Formula	Space group	Theory	Reflectance at a wavelength of 450 nm [%]	Reflectance at a wavelength of 550 nm [%]	Reflectance at a wavelength of 633 nm [%]	Reflectance at a wavelength of 650 nm [%]
ZnAu$_4$Mg$_2$Y	R-3m	r²SCAN	66	62	66	67